Calculated properties

monoclinic Na$_2$Gd$_2$MgSi$_4$O$_{12}$F$_2$ (space group #14); DFT (r2SCAN); size of the Gd NMR quadrupolar coupling C$_Q$: 523 MHz; highest NQR transition frequency for Gd: 271 MHz; V$_{zz}$(Mg): 0.48 ×10²¹ V/m²; quadrupole asymmetry parameter for magnesium: 0.58; size of the Mg NMR quadrupolar coupling C$_Q$: 2.29 MHz; highest NQR transition frequency for Mg: 0.651 MHz
monoclinic ordered Zr$_{0.5}$Ti$_{0.5}$O$_2$ (space group #13); DFT (r2SCAN); size of the Ti NMR quadrupolar coupling C$_Q$: 36.2 MHz; highest NQR transition frequency for Ti: 7.68 MHz